{"formula": "a-SiO2 (4.1 OH/nm²)", "case": "C atom (in C3H9OSi; bonded to 3 H and Si) of the adsorbed product of the step O-H* + SiHMe(OEt)2 → O-SiHMe(OEt)* + EtOH, θ = 0.69 nm⁻²", "xc": "r2SCAN ΔSCF on r2SCAN+rVV10 geometries", "remark": "its lab check passed, but had no case like this; one small patch, and a learned potential made the glass; the surface is metastable, as it has a lower form; the product may have lower forms", "E_B(C 1s) (adsorbate-free surface E_vac = 0, calibrated to one experimental line) [eV]": 289.97}
{"formula": "amino-functionalized (001) facet of monoclinic-phase HfO2, carrying 3.8 NH2 bridges and 3.8 OH bridges per nm²", "case": "C atom (bonded to 3 H and O) of intact adsorbed MeOH, θ = 0.95 nm⁻²", "xc": "r2SCAN ΔSCF on r2SCAN+rVV10 geometries", "remark": "its lab check passed, but had no case like this; the surface is metastable, as it has a lower form", "E_B(C 1s) (adsorbate-free surface E_vac = 0, calibrated to one experimental line) [eV]": 291.81}
{"formula": "hydroxylated α-Al2O3(0001), with 15.3 bridging OH per nm²", "case": "C atom (in C5H5Ni; bonded to H, 2 C and Ni; one of 5 alike) of the adsorbed product of the step O-H* + NiCp2 → O-Ni(C5H5)* + CpH, coverage 0.73 per nm²", "xc": "PBEsol ΔSCF on r2SCAN+rVV10 geometries", "remark": "its lab check passed, but had no case like this; the product may have lower forms", "E_B(C 1s) (adsorbate-free surface E_vac = 0, calibrated to one experimental line) [eV]": 288.62}
{"formula": "bare β-Si3N4(10-10)", "case": "C atom (in CH3; bonded to 3 H, and to Si of the surface; one of 2 alike) of reacted GaMe3 (split into CH3Ga (on N) and 2 × CH3 (on Si)), coverage 0.76 per nm²", "xc": "HSE06 ΔSCF on r2SCAN+rVV10 geometries", "remark": "its lab check passed, but had no case like this; other products may be lower", "E_B(C 1s) (adsorbate-free surface E_vac = 0, calibrated to one experimental line) [eV]": 290.27}